{"formula": "m-zirconium oxide", "case": "complex of a Sr atom occupying a Zr lattice site and a vacancy on the O sublattice, charge +1, spin 1/2, on the O site with 3 Zr at a mean 2.09 Å, about C1 symmetry, nucleus: Sr with 7 O at 2.29 to 3.01 Å, part of the defect, 4.24 Å from the atom with the most spin", "xc": "r2SCAN on HSE06 geometries", "remark": "this charge is never the stable one", "CQ(⁸⁷Sr) [MHz]": 118, "spin density integrated over the atom's Voronoi cell [electrons]": 0.005}
{"formula": "monoclinic hafnium dioxide", "case": "complex of a Sr atom occupying a Hf lattice site and a Ta atom occupying a Hf lattice site, charge 0, spin 1/2, about C1 symmetry, nucleus: Sr with 7 O at 2.32 to 2.47 Å, part of the defect, 2.37 Å from the atom with the most spin", "xc": "PBEsol on HSE06 geometries", "remark": "the sign means little, as η is near 1", "CQ(⁸⁷Sr) [MHz]": 67.2}